{"compound": "SiO2(101) (α-cristobalite, 4.9 single silanols/nm²)", "system": "band of the Hf-O stretch of OH bonded to Hf (mixed with the bend of OH bonded to Hf; the lower in wavenumber of 2 such; 2 modes per cell) at the reacting site before the step Hf-O-H* + HfCl4 → Hf-O-HfCl3* + HCl (earlier: HfCl4 binds at O-H and loses Cl as HCl, then H2O replaces the grafted group's Cl with OH, releasing HCl (three times)), 1.6 nm² cell", "method": "rev-vdW-DF2", "remark": "not checked against measurements", "infrared intensity I⊥ (per cell, field perpendicular to the surface plane) [km/mol]": 5.2}